Compound, Case, Theory, Remark, Result
amorphous Ga-Zn-O with Ga:Zn = 2:1, "O atom (bonded to 2 Ga and 1 Zn; 3.36 Å from the defect) at interstitial H (charge -1; as H on metal; nearest metals Ga at 1.7 Å, Ga at 1.8 Å, Zn at 2.7 Å, Zn at 3.0 Å and Ga at 3.1 Å)", HSE06 on r2SCAN geometries, such values missed their lab check; a learned potential made the glass; usually not the lowest form at this charge, nuclear quadrupole coupling constant C_Q of ¹⁷O 5.90 MHz
N_O + H near the interface of amorphous HfO2 on amorphous In2O3, "z = 5.5 Å into amorphous In2O3, with z = 0 at interface 1", DFT-r2SCAN, one site in one model; one charge is only metastable; the passivant doesn't stay bonded at the defect; a nearby site is lower; a lower state of another sort isn't counted; includes a wider rearrangement of the stack; an unsure charge correction; the same calculation in HSE06 missed its lab check, (+6/+5) charge transition level above the a-In2O3 VBM 2.93 eV; (+5/+4) charge transition level above the a-In2O3 VBM 2.16 eV